DFT results

DFT-HSE06 gives the Nb-Ag-Ru compound NbAgRu (space group P6₃/mmc) an energy of formation of 0.44 eV/atom.

HSE12s gives Zn₅S₄Te (space group P3m1) a calculated smallest direct gap of 1.152 eV.

vdW-DF-cx predicts that the lanthanum yttrium oxide LaYO₄ (space group P1) has a hole mass (harmonic mean over directions) of 1.537 m_e.

MACE-MPA-0+D3(BJ) (machine-learned potential) predicts that HOF (space group P2₁2₁2₁) (2 GPa) (remark: doubtful: it relaxed to a cell whose proportions differ from the given one's by over 8%; without LO-TO splitting) has a top optical phonon of 2951 cm-1.

r²SCAN+D3(BJ) gives the scandium yttrium gallium nitride Sc₃Y₂GaN₆ (space group P6̄m2) a volume of 14.3 Å³/atom.

PET-OMAD-S (machine-learned potential) gives the yttrium indium selenide YInSe₂ (space group R3̄m) a shear modulus (Hill average) of 22.76 GPa, a Young's modulus (Hill average) of 57.33 GPa, an elastic constant C11 of 69.24 GPa, an elastic constant C12 of 20.51 GPa, an elastic constant C13 of 27.05 GPa and an elastic constant C33 of 70.33 GPa.

DFT-PBEsol gives the Au-Ag compound Au₃Ag₂ (space group C2/m) a lowest optical phonon at the zone centre (negative if imaginary) of 64.96 cm⁻¹.

PET-OMat-S (machine-learned potential) predicts that the Cs-K-Au compound CsK₂Au₃ (space group P4/mmm) has a lowest optical phonon at the zone centre (negative if imaginary) of 26.56 cm⁻¹.

MS1 predicts that CaGaIn5 (space group P4/mmm) has a density of states within about 0.2 eV of the Fermi level of 0.385 states/eV per atom.

DFT-r2SCAN predicts that the Ti-Ta-Mo compound TiTa₂Mo (space group Immm) has a volume of 17.1 Å³/atom.

When Ta2Al3 (phase not stated) is measured, the formation enthalpy is -94.6 kJ/mol, or -0.196 eV/atom (298 K, Knudsen effusion mass spectrometry). rSCAN gives the Ta-Al compound Ta₂Al₃ (space group P4/m) an energy of formation of -0.29 eV/atom.

vdW-DF-cx predicts that La₄Ti₄SiGeO₁₈ (space group Cm) (remark: doubtful: it includes the strain energy of another functional's geometry) has an energy of formation of -3.29 eV/atom.

PET-OMAD-S (machine-learned potential) predicts that HfNb₃CN₃ (space group Pm3̄m) has a longitudinal speed of sound in a polycrystal of 7.063 km/s, a transverse speed of sound in a polycrystal of 4.008 km/s and an elastic Debye temperature of 599.8 K.

DFT-PBEsol predicts that CdZn4SSe4 (space group Imm2) (remark: without LO-TO splitting) has a top optical phonon of 292 cm-1.

r²SCAN-L predicts that the Nb-Ir-Co-Al compound NbIrCoAl (space group F4̄3m) has a volume of 14.5 Å³/atom.

DFT-PBEsol gives the Zr-V compound Zr₅V (space group C2/m) a bulk modulus of 100 GPa.